Computed values

In3Ga3Sb5As (Cm); optB88-vdW (remark: doubtful: it includes the strain energy of another functional's geometry); mixing enthalpy with respect to R3m InGaSb2 and R3m InGaAs2: -4.054 meV atom⁻¹